Computed values

With r2SCAN+U shifted to the HSE06 gap, we obtain for NaLiFeCl4 (Imma) a zero-frequency electronic refractive index of 1.69, an optical dielectric constant of 2.85, a RI at 589 nm of 1.71, a static electronic birefringence of 0.007, a birefringence at 589 nm of 0.008 and an Abbe no. of 39.